Simulation summary

1. organosilicate glass (SiCOH) with one methyl group to three Si (modelled as Si30C10O55H30), reaction Si-O + HBr → Si-Br + H-O of one molecule with one Si-O bond, at the bond with the lowest transition state found: PBE0-D3(BJ) on r2SCAN+rVV10 geometries (remark: barely checked against measurements; the glass is a bond-switching model; probably about 0.2 eV too low, to judge by coupled cluster on molecules; the attacked bond doesn't fully break) activation barrier ΔE‡ referenced to the molecule's most stable precursor state at the bond 1.11 eV
2. low-cristobalite SiO2(101) carrying 4.9 single (Q³) SiOH groups per 100 Å², reaction O-Si(OMe)3* + H2O → O-Si(OH)(OMe)2* + MeOH (co-reactant's ligand exchange; following O-H* + Si(OMe)4 → O-Si(OMe)3* + MeOH; the grafted Si is bonded to one O of the surface), 1.63 nm² cell: transition-state theory on HSE06-D3(BJ)//r2SCAN+rVV10 (remark: r2SCAN+rVV10 missed its lab check on barriers; a higher saddle may lie on the way) log10 of the reaction rate per free site (s⁻¹) from the gas phase at 1 Torr and 100 °C -7.4, log10 of the reaction rate per free site (s⁻¹) from the gas phase at 1 Torr and 200 °C -5.9, log10 of the reaction rate per free site (s⁻¹) from the gas phase at 1 Torr and 300 °C -4.9, log10 of the reaction rate per free site (s⁻¹) from the gas phase at 1 Torr and 400 °C -4.2, log10(kf/s⁻¹) at 100 °C starting from the adsorbed pre-reaction complex -5.9, log10(kf/s⁻¹) at 200 °C starting from the adsorbed pre-reaction complex -2.4
3. (0001)-oriented wurtzite Al0.67Sc0.33N between shorted (110)-oriented molybdenum electrodes, 8 cation planes thick, ordered alloy with zigzag chains of the rarer cation, bcc Mo strained to fit the film, abrupt single-domain model, with Pt in place of the metal of the electrode's first plane at its top interface: PBEsol on r2SCAN+rVV10 geometries (remark: not checked against measurements; an electrode reconstructed; such voltages were far off in lab checks, mostly with the wrong sign) built-in bias from the top-minus-bottom electron barrier difference at zero electric displacement 0.51 V
4. gas-phase protolysis Pt(CH3)2(cod) + CH3SH → Pt(CH3S)(CH3)(cod) + CH4, cod: 1,5-cyclooctadiene: ωB97X-D3(BJ) r(Pt–S) for the bond formed in the first product 2.28 Å, first-product Mayer bond order for the newly created Pt–S bond 0.94, Hirshfeld atomic charge of platinum in product 1 0.35 e, d(H–C) of the new bond in the second product 1.10 Å, BO_Mayer(H–C) of the new bond in product 2 1.00
5. bare, unpassivated NiSi(010) (space group No. 62, Pnma setting, b shortest), Ta atom (bonded to 5 N) of intact adsorbed Ta(NMe2)5, coverage 0.44 per nm²: PBEsol ΔSCF on r2SCAN+rVV10 geometries (remark: its lab check passed, but had no case like this; the thin slab distorts; the surface is metastable, as it has a lower form; its calibration, in a metal, may not carry over; at best metastable, as a reacted form is lower; less sure for a transition metal in a compound) Ta 4f7/2 binding energy (referenced to the Fermi level, calibrated to one measured line) 24.75 eV
6. ZrSiO4 (zirconium silicate) (#141), point defect Pb_{Zr}: DD-RSH-CAM (remark: this charge state isn't settled) Pb–O nearest-neighbour bond length for charge -2 2.35 Å, Pb off-site displacement, q = -2 0.00 Å
7. In–As bond oxidation in In(OH)2(H2O)-AsH2 (InAs cluster model) by aqueous H2O2, 4 further explicit waters, etchant at 1 mol/L, multistep oxidation: LC-ωPBE-D3(BJ)/SMD//B3LYP-D4 (remark: this method missed its lab check; the vibrations don't confirm a saddle; includes the metal's uptake of water; the metal may hold too few waters) Gibbs free energy of TS3 (In-As bond cleavage) relative to the separated reactants at 25 °C -274.4 kJ mol⁻¹
8. gadolinium-doped HfO2 in the polar Pca2_1 phase, Gd on 12.5% of cation sites with compensating V_O on 3.12% of O sites, (001) film at -2% biaxial strain, one quasi-random Hf28Gd4O62 cell, uniform polarization reversal through the tetragonal structure: HSE06 on r2SCAN+rVV10 geometries (remark: not checked against measurements) polarization reversal barrier 42.8 meV per formula unit